Simulation summary

With hybrid DFT (HSE06), we obtain for tetragonal perovskite KNbO3 (applied [110]–[001] shear of +3.6%) a theoretical smallest valence-to-conduction band gap at the same k-point of 4.407 eV, a strain energy per atom of 2.726 meV/atom and a shear component of the stress tensor of 2.779 GPa.
With DFT (r2SCAN), we obtain for Sn3Zn2Te5 (space group R-3m, #166) an average volume per atom of 29 Å³ per atom.
With SCAN, we obtain for CsVCl6 (space group F-43m, #216) an E_form of -1.5 eV atom⁻¹.
Calculations on PdCd (space group Pm-3m) (on the lattice of PdIn) with rev-vdW-DF2 (remark: doubtful) yield a mean magnitude of the group velocity on the Fermi surface of 7.724 10⁵ m/s.